Q: What does r2SCAN+U and HSE06 give for B₂Co₃O₆ kotoite?
A: The electronic permittivity is 3.52, the ionic permittivity is 4.99, the refractive index is 1.88, the birefringence is 0.057, the reflectance below the gap is 0.093 and the electronic polarisability is 11.4 Å³ per formula unit.
When it is measured, the refractive index is 1.89 (at 589 nm, greatest principal value).

Q: What does HSE06 hybrid DFT give for BiClO₂Sr [Cmcm]?
A: The electronic permittivity is 3.77, the refractive index is 1.94, the birefringence is 0.157, the reflectance below the gap is 0.102 and the electronic polarisability is 11.5 Å³ per formula unit.

Q: What does r2SCAN+U and HSE06 give for Ca₂Cl₂NiO₁₀Te₄ [P-1]?
A: The electronic permittivity is 3.74, the ionic permittivity is 11.5, the refractive index is 1.93, the birefringence is 0.222, the reflectance below the gap is 0.101 and the electronic polarisability is 35.9 Å³ per formula unit.

Task: estimate the HSE06 hybrid DFT result for CrVO4-type InO₄P.
Answer: electronic permittivity 2.95, refractive index 1.72, birefringence 0.019, reflectance below the gap 0.070 and electronic polarisability 6.85 Å³ per formula unit
In experiments on it, the refractive index is 1.618 (orthorhombic, middle principal value).